Computed values

| Formula | Symmetry | Case | Functional | Cleavage energy Ecl [J m⁻²] |
|---|---|---|---|---|
| orthorhombic ordered W0.5Mo0.5O3 | Amm2 | 2D form, 1 layer thick | rVV10 | 0.44 |